Simulation summary

Within PBEsol+D3(BJ), InAl$_{2}$N$_{3}$ (space group P3m1, No. 156) is found to have a calculated direct gap E$_{g}$,dir of 1.262 eV.
Within HISS+SOC, SnSi6C7 (space group R3m) is found to have a calculated direct gap E$_{g}$,dir of 3.952 eV.